crystal & system & method & remark & result \\
\hline
Ru(PhEt) adsorbed on Ru(10-15) & PhEt: ethylbenzene & rev-vdW-DF2 & this method missed its lab check & formation energy w.r.t. Ru(s) + CH₄(g) + H₂(g) 4.98 eV \\
Hf(cyclo[CCHCHCHCH]) adsorbed on Hf/N-terminated HfN(100) & - & r2SCAN+rVV10//rev-vdW-DF2 & the same calculation in rev-vdW-DF2 missed its lab check; the program warned about an electronic state & formation energy w.r.t. Hf(s) + CH₄(g) + H₂(g) 5.89 eV \\
Rh adatom on O/Rh(111) at a precoverage of 7.9 O per nm² & 1.01 nm² cell & RPBE//rev-vdW-DF2 & the same calculation in rev-vdW-DF2 missed its lab check on clean surfaces; the layer rearranges into a higher form than its reference, and a lower one may exist; the search may have missed a lower arrangement of the layer & formation energy against Rh(s) 1.53 eV; shift in adsorption energy vs. the clean surface (positive if weaker) 0.16 eV \\
Cl interstitial in amorphous InGaZnO₄ & at a site where it rests at charge -1 as a chloride ion, with Cl bonded to Zn at 2.48 Å, Zn at 2.55 Å, Zn at 2.57 Å, Fermi level at the conduction band minimum, against ½Cl2 & DFT (r2SCAN) & a learned potential made the glass; not checked against measurements; one site in one model & energy of formation for charge state -1 -0.49 eV \\
amorphous In-Zn-O (In:Zn = 2:1) containing one interstitial O₂ molecule & at a site beside a void where it rests at charge 0 as a triplet O2 molecule, with O bonded to no metal, and O bonded to Zn at 2.27 Å, Zn at 2.45 Å, Fermi level at the conduction band minimum, against O2 gas & DFT (r2SCAN) & a learned potential made the glass; not checked against measurements, and a related check on crystals missed; without dispersion; one site in one model; in a larger cell the conduction band may take its electrons & energy of formation for charge state -1 0.64 eV \\
interstitial N₂ molecule in amorphous In-Ga-Zn oxide (In:Ga:Zn = 10:1:1) & mean over sites beside voids, Fermi level at the conduction band minimum, against N2 gas & HISS & a learned potential made the glass; not checked against measurements; without dispersion & energy of formation for charge state 0 1.40 eV \\
CH₂CH₂OH on the (111) surface of platinum & - & rev-vdW-DF2 & this method missed its lab check & formation energy referenced to gas-phase CH₄, H₂O and H₂ 1.33 eV \\
CHC(O)CCO on the (211) surface of iridium & - & optB88-vdW//rev-vdW-DF2 & the same calculation in rev-vdW-DF2 missed its lab check & formation energy referenced to gas-phase CH₄, H₂O and H₂ 5.16 eV \\
NH2NH adsorbed on Cu(111) & - & optB88-vdW//rev-vdW-DF2 & the same calculation in rev-vdW-DF2 missed its lab check & formation energy relative to NH₃(g) and H₂(g) 1.34 eV \\
Cp adsorbed on Si-terminated IrSi(011) (axes b < a < c) & - & r2SCAN+rVV10//rev-vdW-DF2 & the same calculation in rev-vdW-DF2 missed its lab check & formation energy relative to CH₄(g) and H₂(g) 5.38 eV \\
CHCHCCH on (010)-oriented NiSi with a mixed Ni/Si terminating layer (crystal axes chosen so that b < a < c) & - & r2SCAN+rVV10//rev-vdW-DF2 & the same calculation in rev-vdW-DF2 missed its lab check & formation energy relative to CH₄(g) and H₂(g) 4.30 eV \\
Cl_i defect in amorphous In-Ga-Zn oxide, cation ratio In:Ga:Zn = 5:1:3 & at a site where it rests at charge -1 as a chloride ion, with Cl bonded to In at 2.38 Å, Zn at 2.50 Å, Ga at 2.67 Å, Fermi level at the conduction band minimum, against ½Cl2 & DD-PBE0 & a learned potential made the glass; not checked against measurements; one site in one model & energy of formation for charge state -1 -0.78 eV \\
cyclo-CCHCH(O)CHCH adsorbed on Mo(321) & - & rev-vdW-DF2 & this method missed its lab check & formation energy referenced to gas-phase H₂O, CH₄ and H₂ 3.76 eV \\
interstitial F in amorphous In-Zn oxide (In:Zn = 1:3) & at a site where it rests at charge -1 as a fluoride ion, with F bonded to Zn at 2.05 Å, Zn at 2.05 Å, In at 2.19 Å, Fermi level at the conduction band minimum, against ½F2 & HISS & a learned potential made the glass; not checked against measurements; one site in one model & energy of formation for charge state -1 -3.25 eV \\
interstitial O₂ molecule in amorphous In-Ga-Zn oxide (In:Ga:Zn = 5:1:6) & at a site beside a void where it rests at charge 0 as a triplet O2 molecule, with O bonded to no metal, and O bonded to no metal, Fermi level at the conduction band minimum, against O2 gas & HISS & a learned potential made the glass; not checked against measurements, and a related check on crystals missed; without dispersion; one site in one model; includes a lasting rearrangement of the glass & energy of formation for charge state -2 -0.74 eV \\
Al(N(CH3)2)(EtCp) adsorbed on Al-terminated RuAl(100) & - & rev-vdW-DF2 & this method missed its lab check & formation energy relative to Al(s), CH₄(g), NH₃(g) and H₂(g) 6.79 eV \\
Al(N(CH₃)₂)3I/Al₃Ti(110) (Al-terminated) & - & rev-vdW-DF2 & this method missed its lab check & E_form (ref. Al(s), CH₄(g), NH₃(g), HI(g), H₂(g)) 1.17 eV \\
HCO adsorbed on Si-terminated Mo3Si(110) & - & RPBE//rev-vdW-DF2 & the same calculation in rev-vdW-DF2 missed its lab check & formation energy referenced to gas-phase CH₄, H₂O and H₂ 2.18 eV \\
tmm adsorbed on Si-terminated tetragonal WSi2(112) & tmm: trimethylenemethane & optB88-vdW//rev-vdW-DF2 & the same calculation in rev-vdW-DF2 missed its lab check & formation energy relative to CH₄(g) and H₂(g) 2.54 eV \\
interstitial H near the Si₄O₅N₂/Si(001) interface & 0.4 Å into the Si from interface 2, bonded to 1 Si at charge +1, bonded to 1 Si at charge -1, Fermi level at the VBM of Si, against H2 molecules & hybrid DFT (HSE06) & one site in one model; not checked against measurements & formation energy for a defect charge of +1 0.05 eV; formation energy for a defect charge of 0 0.94 eV; formation energy for a defect charge of -1 1.96 eV \\
atomic H adsorbed on Ru/Si-terminated CsCl-type RuSi(110) precovered with 1.2 dmbd per nm² & 1.7 nm² cell, dmbd: 2,3-dimethylbutadiene & RPBE//rev-vdW-DF2 & the same calculation in rev-vdW-DF2 missed its lab check on clean surfaces & formation energy relative to H₂(g) -0.24 eV \\
substitutional fluorine impurity (F_O) in amorphous In-Ga-Zn-O of composition In:Ga:Zn = 3:2:1 & at an O site originally bonded to Ga at 1.87 Å, Zn at 2.04 Å, Zn at 2.09 Å, In at 2.10 Å, Fermi level at the conduction band minimum, against ½F2 and ½O2 & HISS & a learned potential made the glass; not checked against measurements; one site in one model & energy of formation for charge state +1 -0.15 eV; energy of formation for charge state -1 1.18 eV \\
C2 on the (0001) surface of cobalt & - & r2SCAN+rVV10//rev-vdW-DF2 & the same calculation in rev-vdW-DF2 missed its lab check & formation energy relative to CH₄(g) and H₂(g) 3.74 eV \\
F_i defect in amorphous In-Ga-Zn oxide, cation ratio In:Ga:Zn = 2:1:1 & at a site where it rests at charge -1 as a fluoride ion, with F bonded to Ga at 2.05 Å, In at 2.41 Å, Fermi level at the conduction band minimum, against ½F2 & HSE06 (relaxed in HSE06) & a learned potential made the glass; not checked against measurements; one site in one model & energy of formation for charge state -1 -2.57 eV \\
SiFI2 adsorbed on Ni-terminated δ-Ni2Si(100) (axes b < a < c) & - & optB88-vdW//rev-vdW-DF2 & the same calculation in rev-vdW-DF2 missed its lab check; some starts fell apart, so it may be short-lived & formation energy referenced to gas-phase HF, SiH₄, HI and H₂ -5.06 eV \\
B2 adsorbed on Al/Co-terminated CoAl(110) & - & RPBE//rev-vdW-DF2 & the same calculation in rev-vdW-DF2 missed its lab check; the surface itself rearranges & formation energy relative to BH₃(g) and H₂(g) -0.37 eV \\
BN(C(CH₃)(NCH₃))(CH₃) adsorbed on the Ni(111) surface & - & RPBE//rev-vdW-DF2 & the same calculation in rev-vdW-DF2 missed its lab check & formation energy referenced to gas-phase BH₃, NH₃, CH₄ and H₂ 3.51 eV \\
Ta(NH2)Cp2 adsorbed on N-terminated ε-TaN(10-11) & - & r2SCAN+rVV10//rev-vdW-DF2 & the same calculation in rev-vdW-DF2 missed its lab check & formation energy relative to Ta(s), CH₄(g), NH₃(g) and H₂(g) 8.07 eV \\
Zr(cyclo[CCHCHCHCH])(N(CH3)2)3 adsorbed on Si-terminated ZrSi2(021) (axes c < a < b) & - & RPBE//rev-vdW-DF2 & the same calculation in rev-vdW-DF2 missed its lab check; some starts fell apart, so it may be short-lived & formation energy relative to Zr(s), CH₄(g), NH₃(g) and H₂(g) 11.93 eV \\
MoN(PF₃)/β-Mo₂N(001) (mixed Mo/N termination) & - & optB88-vdW//rev-vdW-DF2 & the same calculation in rev-vdW-DF2 missed its lab check & E_form (ref. Mo(s), HF(g), PH₃(g), NH₃(g), H₂(g)) -1.88 eV \\
Co(tmeda) adsorbed on Co/Si-terminated CoSi2(110) & tmeda: tetramethylethylenediamine & r2SCAN+rVV10//rev-vdW-DF2 & the same calculation in rev-vdW-DF2 missed its lab check & formation energy relative to Co(s), CH₄(g), NH₃(g) and H₂(g) 4.20 eV \\
interstitial H near the interface of Si₀.₅Ge₀.₅ strained to Si(001) & 1.4 Å into the Si0.5Ge0.5 from interface 1, bonded to 1 Ge + 1 Si at charge +1, bonded to 1 Si at charge -1, Fermi level at the VBM of Si0.5Ge0.5, against H2 molecules & HISS & one site in one model; its depth differs with its charge; not checked against measurements & formation energy for a defect charge of +1 1.23 eV \\